Simulation summary

optB88-vdW gives Al substituting for Hg in Cs2HgF5 (space group P4/mmm) (1 in 4) a density of states within about 0.4 eV of the Fermi level of 0.357 states/eV per atom. PBEsol gives a neutral Nb antisite on the Zr site (NbZr) (site 1 of 2) in tetragonal HfZr2NbN4 (space group I-4m2, No. 119) (periodic cell with 32 atoms) a density of states within about 0.4 eV of the Fermi level of 0.387 states/eV per atom. r²SCAN gives Nb3Ru (space group P4/mmm) a density of states within about 0.4 eV of the Fermi level of 0.578 states/eV per atom. MS1 gives rhombohedral Sc3Pd4Ag (space group R-3m, No. 166) a density of states within about 0.4 eV of the Fermi level of 0.558 states/eV per atom.